Calculated properties

Crystal; Symmetry; Case; Method; Result; experiment
C1 Fe3; -; slab cut parallel to the (100) plane, about 8 Å thick; PBE; "length of lattice vector a 4.476 angstrom; unit-cell parameter b 6.730 angstrom; avg. NN distance rNN 1.959 angstrom; thickness between the outermost atoms 6.730 angstrom"; -
cubic SrZrO3; Pm-3m; -; PBE; "length of lattice vector a 4.172 angstrom; density 5.187 g cm⁻³; avg. NN distance rNN 2.259 angstrom; mean Sr–neighbor distance (12 nearest neighbors) 2.950 angstrom"; a = 4.154 Å (cubic perovskite, high-temperature phase, stable above 1360 K), density = 5.48 g/cm³ (cubic, theoretical (X-ray) density)
C1 Ge3 Si6; Cm; -; PBEsol; "length of lattice vector a 12.47 angstrom; unit-cell parameter b 3.752 angstrom; lattice constant c 9.226 angstrom"; -
LiSrTiH6; F-43m; -; r2SCAN; length of lattice vector a 7.638 angstrom; -
Ge2 O8 Si1 Zr1; Pmmm; -; PBE; "length of lattice vector a 2.937 angstrom; unit-cell parameter b 6.486 angstrom; lattice constant c 6.492 angstrom; density 5.270 g cm⁻³; avg. NN distance rNN 1.896 angstrom; mean Ge–neighbor distance (6 nearest neighbors) 1.939 angstrom"; -
Hf1 Se1 Te1; P3m1; -; PBE+D3(BJ); "length of lattice vector a 3.784 angstrom; lattice constant c 19.14 angstrom"; -
C1 N1 V1 Zr1; P3m1; P_N, 25% P; PBE; "length of lattice vector a 3.104 angstrom; lattice constant c 5.616 angstrom; average nearest-neighbor distance at the 7-coordinate dopant site 2.383 angstrom; volume change per atom 7.273 %"; -
Ir1 Ni1 Si2; Pmm2; -; PBEsol; "length of lattice vector a 2.903 angstrom; unit-cell parameter b 3.468 angstrom; lattice constant c 4.929 angstrom; density 10.27 g cm⁻³; avg. NN distance rNN 2.357 angstrom; closest atom–atom distance 2.297 angstrom"; -
CdZnS2; R3m; -; PBE; "length of lattice vector a 4.013 angstrom; lattice constant c 19.87 angstrom"; -
ordered PtS0.5SeTe0.5; Pm; -; PBE+D3(BJ); "length of lattice vector a 4.851 angstrom; unit-cell parameter b 3.790 angstrom; lattice constant c 6.577 angstrom; lattice parameter β (conventional cell) 91.00 deg"; -
Al2 Ga1 N3; Pm; -; PBE; "length of lattice vector a 5.446 angstrom; unit-cell parameter b 3.149 angstrom; lattice constant c 7.708 angstrom"; -
In2 Li1 Ru1; Fm-3m; Pb_In, 1 in 16; PBE; "length of lattice vector a 6.540 angstrom; average nearest-neighbor distance at the 8-coordinate dopant site 2.838 angstrom; volume change per atom 0.708 %"; -
W4SeTe7; Pm; -; PBE+D3(BJ); "length of lattice vector a 6.191 angstrom; unit-cell parameter b 3.455 angstrom; lattice constant c 13.46 angstrom; density 9.851 g cm⁻³; avg. NN distance rNN 2.716 angstrom; lattice parameter β (conventional cell) 91.90 deg"; -
ordered Zr0.5Hf0.5N; P-6m2; -; PBEsol; "length of lattice vector a 3.142 angstrom; lattice constant c 5.414 angstrom; density 10.68 g cm⁻³; avg. NN distance rNN 2.257 angstrom; mean Hf–neighbor distance (6 nearest neighbors) 2.250 angstrom"; -
In3Ga2P2As3; R3m; Te substituting for As (site 3 of 3), 16.7% Te; PBEsol; "length of lattice vector a 4.145 angstrom; lattice constant c 51.89 angstrom; average nearest-neighbor distance at the 4-coordinate dopant site 2.846 angstrom; volume change per atom 3.392 %"; -
LaCuAl3; I4mm; -; PBEsol; "length of lattice vector a 4.253 angstrom; lattice constant c 10.62 angstrom; density 4.901 g cm⁻³; avg. NN distance rNN 2.577 angstrom; closest atom–atom distance 2.403 angstrom"; -
Ag3 Au1; -; slab cut parallel to the (111) plane, about 9 Å thick; PBEsol; "length of lattice vector a 5.737 angstrom; avg. NN distance rNN 2.850 angstrom; thickness between the outermost atoms 6.996 angstrom"; -
Te4 Ti1 W1; P-6m2; Bi_Te (next to 3 Ti), 25% Bi; rev-vdW-DF2; "length of lattice vector a 3.528 angstrom; lattice constant c 14.63 angstrom; average nearest-neighbor distance at the 3-coordinate dopant site 3.057 angstrom; volume change per atom 0.408 %"; -
Mn4Al11; P-1; Mo substituting for Mn (site 1 of 2), 1 in 8; PBE; "length of lattice vector a 5.040 angstrom; unit-cell parameter b 5.099 angstrom; lattice constant c 8.839 angstrom; average nearest-neighbor distance at the 10-coordinate dopant site 2.678 angstrom; volume change per atom 2.225 %"; -
NiCu; Pm-3m; Ge substituting for Cu, 12.5% Ge; PBEsol; "length of lattice vector a 2.792 angstrom; average nearest-neighbor distance at the 8-coordinate dopant site 2.398 angstrom; volume change per atom 0.747 %"; -
β-MgPd3; Pm-3m; -; PBEsol; "length of lattice vector a 3.909 angstrom; density 9.555 g cm⁻³; avg. NN distance rNN 2.764 angstrom; closest atom–atom distance 2.764 angstrom"; -
C2 Hf2 N1 Nb2 P1; I4/mmm; -; PBEsol; "length of lattice vector a 4.695 angstrom; lattice constant c 9.221 angstrom"; -
Cd1 Hg1 Te3 Zn1; Cm; -; PBE; "length of lattice vector a 15.20 angstrom; unit-cell parameter b 4.579 angstrom; lattice constant c 6.501 angstrom; density 6.181 g cm⁻³; avg. NN distance rNN 2.745 angstrom; lattice parameter β (conventional cell) 115.3 deg"; -
Ag1 Fe1 Ga4 Se8; P1; Bi_Se (site 2 of 4), 1 in 16; PBE; "length of lattice vector a 5.513 angstrom; unit-cell parameter b 7.171 angstrom; lattice constant c 10.66 angstrom; average nearest-neighbor distance at the 3-coordinate dopant site 2.793 angstrom; volume change per atom 2.251 %"; -